Simulation summary

Q: What does hybrid DFT (HSE06) give for SrWO$_4$ (space group No. 36)?
A: The calculated smallest valence-to-conduction band gap at the same k-point is 3.901 eV.

Task: estimate the DFT (r2SCAN) result for Cr2Pd9Sb (space group P4/mmm).
Answer: electronic DOS in a window of about ±0.4 eV centered on the Fermi energy 0.916 states/eV per atom, near-E$_F$ spin polarization 43.06 % and largest single-site spin moment (m$_{max}$) 3.461 μB